DFT results

| compound | space group | functional | remark | result |
|---|---|---|---|---|
| C4H5CdClN2O3 | P21/c | r²SCAN+rVV10 | - | N 2p PDOS per atom integrated over occupied states 3.4; barycentre of the filled part of the N 2p band referenced to the valence band edge Ev -4.59 eV; H 1s PDOS per atom integrated over occupied states 0.5; barycentre of the filled part of the H 1s band referenced to the valence band edge Ev -6.36 eV; Cl 3p PDOS per atom integrated over occupied states 5.7; barycentre of the filled part of the Cl 3p band referenced to the valence band edge Ev -1.37 eV |
| BaRh(PO₄)₂ | C2/m | r2SCAN | - | EFG Vzz (P) -2.41 ×10²¹ V/m²; EFG asymmetry parameter η at the P site 0.04 |
| Hg2ZnSe3 | Cc | r²SCAN+rVV10 | - | K0 58 GPa |
| Mn4InSnC2 | P-6m2 | r2SCAN | metallic, and in good metals electrons carry most of the heat | Pugh's ratio B/G 1.80; compressional wave velocity 5.06 km/s; transverse sound velocity 2.86 km/s; mean sound velocity vm 3.18 km/s; Debye characteristic temperature 400 K; minimum lattice thermal conductivity 1.1 W/m·K |
| intermetallic Y₂CuGa₃ | Pmm2 | r2SCAN | - | Cu–Ga nearest-neighbor distance 2.43 Å; shortest Ga–Ga bond length 2.53 Å; Y–Ga nearest-neighbor distance 3.03 Å; Y–Cu nearest-neighbor distance 3.05 Å |
| cesium lanthanum gallium chloride Cs₂LaGaCl₆ | Fm3̄m | HSE06 | - | theoretical Eg 4.16 eV |
| potassium lanthanum protactinium selenide K₂La₂PaSe₆ | C2/m | r²SCAN+rVV10 | - | electron effective mass along b 2.7 m_e; conduction-band effective mass at 4° from the a axis 3.0 m_e; effective electron mass at 4° to the ab-plane normal 11 m_e |
| intermetallic Sr₂MgNiSn₆ | P3̄m1 | r2SCAN | - | EFG Vzz (Sr) -0.13 ×10²¹ V/m²; EFG asymmetry parameter η at the Sr site 0.00; Sr NQCC (absolute value) 0.940 MHz; position of the highest-frequency peak in the strontium NQR spectrum 0.157 MHz; EFG Vzz (Mg) 0.05 ×10²¹ V/m²; EFG asymmetry parameter η at the Mg site 0.00 |